InGa<sub>7</sub>AsP<sub>7</sub> in Pm, dopants far apart by SevenNet-l3i5 (machine-learned potential) (remark: doubtful: the cells may differ in a second way, such as a distortion that only some of them made, so their differences needn't come from the stated change) → E(pair) − E(isolated defects) 0.038 eV
Cs<sub>6</sub>Pt<sub>3</sub>CP<sub>5</sub> in P1, middle one of the dopant pairs by r2SCAN → E(pair) − E(isolated defects) -0.447 eV
Ta6S11Br in P31m, close pair by r²SCAN+D3(BJ) (remark: doubtful: the cells may differ in a second way, such as a distortion that only some of them made, so their differences needn't come from the stated change) → E(pair) − E(isolated defects) 0.101 eV
Sr<sub>4</sub>Pt<sub>2</sub>Cu<sub>6</sub>PbAs<sub>7</sub> in C2, near configuration by PBEsol (remark: doubtful: the cells may differ in a second way, such as a distortion that only some of them made, so their differences needn't come from the stated change) → E(pair) − E(isolated defects) -0.098 eV
Hf2Pt8AlNi5 in P1, far pair by PBEsol (remark: doubtful: the cells may differ in a second way, such as a distortion that only some of them made, so their differences needn't come from the stated change) → E(pair) − E(isolated defects) 1.376 eV
Ti11SbAl4C8 in P-6m2, middle pair by r²SCAN+SOC (remark: doubtful: it includes the strain energy of another functional's geometry) → E(pair) − E(isolated defects) 0.234 eV
Sr3Ag3Zn7Ga in P-1, middle pair by r²SCAN+SOC (remark: doubtful: it includes the strain energy of another functional's geometry) → E(pair) − E(isolated defects) 0.013 eV
Ag<sub>9</sub>PdCu<sub>6</sub> in C2/m, dopants far apart by PBEsol → E(pair) − E(isolated defects) 0.004 eV
Zr<sub>15</sub>C<sub>10</sub>N<sub>2</sub>O<sub>3</sub> in P-1, dopants far apart by HISS (remark: doubtful: it includes the strain energy of another functional's geometry) → E(pair) − E(isolated defects) -0.034 eV
Mg7AlPt4 in C2/m, close pair by HSE06 (remark: doubtful: it includes the strain energy of another functional's geometry) → E(pair) − E(isolated defects) -0.111 eV
Mg8PSe7 in Immm, close pair by PBEsol+SOC (remark: doubtful: it includes the strain energy of another functional's geometry) → E(pair) − E(isolated defects) -1.124 eV
In<sub>4</sub>Al<sub>7</sub>GeP<sub>12</sub> in P1, dopants far apart by HSE06 (remark: doubtful: the reference from which the result counts may be unsound) → E(pair) − E(isolated defects) -0.309 eV
BiSb<sub>11</sub>Te<sub>12</sub> in P-3m1, middle one of the dopant pairs by HSE06+D3(BJ) (remark: doubtful: it includes the strain energy of another functional's geometry) → E(pair) − E(isolated defects) -0.008 eV
Hf<sub>2</sub>Zr<sub>16</sub>Zn<sub>3</sub>N<sub>3</sub> in P-1, dopants far apart by HSEsol (remark: doubtful: it includes the strain energy of another functional's geometry) → E(pair) − E(isolated defects) 0.002 eV
PdPt<sub>11</sub>Te<sub>6</sub> in P1, dopants far apart by optB88-vdW (remark: doubtful: it includes the strain energy of another functional's geometry) → E(pair) − E(isolated defects) -0.007 eV
LaMo<sub>11</sub>Ir<sub>4</sub> in Immm, near configuration by HSE06 (remark: doubtful: it includes the strain energy of another functional's geometry) → E(pair) − E(isolated defects) -0.679 eV
Rh<sub>6</sub>Bi<sub>3</sub>Te<sub>8</sub>Se in P1, near configuration by r2SCAN (remark: doubtful: the reference from which the result counts may be unsound) → E(pair) − E(isolated defects) 0.054 eV
Ca5LaAg4Ga2 in P4/mmm, middle pair by HISS (remark: doubtful: it includes the strain energy of another functional's geometry) → E(pair) − E(isolated defects) -0.167 eV
Ta<sub>2</sub>Sn<sub>4</sub>Pt<sub>2</sub>PSe<sub>15</sub> in Pm, middle one of the dopant pairs by r2SCAN (remark: doubtful: it includes the strain energy of another functional's geometry) → E(pair) − E(isolated defects) -0.270 eV
Hf<sub>3</sub>Nb<sub>6</sub>Al<sub>5</sub>Hg in Pmc2<sub>1</sub>, dopants far apart by HSEsol (remark: doubtful: it includes the strain energy of another functional's geometry) → E(pair) − E(isolated defects) -0.032 eV
Au<sub>8</sub>Cu<sub>7</sub>Mo in Cmmm, dopants far apart by r²SCAN+SOC (remark: doubtful: it includes the strain energy of another functional's geometry) → E(pair) − E(isolated defects) -0.154 eV
Ga3Al10Zn2P6As9 in Cm, far pair by GFN1-xTB (tight binding) → E(pair) − E(isolated defects) 0.064 eV
Rh<sub>9</sub>BiP<sub>5</sub> in P2, dopants far apart by r2SCAN (remark: doubtful: it includes the strain energy of another functional's geometry) → E(pair) − E(isolated defects) 0.247 eV
Ge<sub>23</sub>Se in P1, middle one of the dopant pairs by LDA (remark: doubtful: it includes the strain energy of another functional's geometry) → E(pair) − E(isolated defects) -0.345 eV
Sc14Hf14Ir19Pd2 in P1, far pair by HSE03 (remark: doubtful: it includes the strain energy of another functional's geometry) → E(pair) − E(isolated defects) -0.022 eV
Rb<sub>13</sub>Ba<sub>2</sub>Au<sub>5</sub>Br<sub>10</sub> in I4, dopants far apart by r²SCAN+D3(BJ) (remark: doubtful: it includes the strain energy of another functional's geometry) → E(pair) − E(isolated defects) 0.619 eV
Sc<sub>4</sub>CdGa<sub>11</sub> in P4/mmm, middle one of the dopant pairs by PET-OMAD-S (machine-learned potential) → E(pair) − E(isolated defects) -0.022 eV
Rh<sub>8</sub>PbGe<sub>5</sub>Si<sub>2</sub> in Pm, dopants far apart by HSE06 (remark: doubtful: it includes the strain energy of another functional's geometry) → E(pair) − E(isolated defects) -0.009 eV
Hf<sub>15</sub>B<sub>3</sub>C<sub>2</sub>N<sub>10</sub> in Cm, dopants far apart by HSE12s (remark: doubtful: it includes the strain energy of another functional's geometry) → E(pair) − E(isolated defects) 0.039 eV
Ag<sub>8</sub>PdZnAl<sub>2</sub> in Cm, near configuration by HSE06 (remark: doubtful: it includes the strain energy of another functional's geometry) → E(pair) − E(isolated defects) -0.054 eV
Ru<sub>10</sub>CuRh<sub>5</sub>Pt<sub>4</sub> in Pm, near configuration by PET-OMat-S (machine-learned potential) → E(pair) − E(isolated defects) -0.018 eV
La<sub>3</sub>Co<sub>3</sub>Ni<sub>3</sub>As<sub>5</sub>P in P1, middle one of the dopant pairs by HSE06 (remark: doubtful: it includes the strain energy of another functional's geometry) → E(pair) − E(isolated defects) 0.229 eV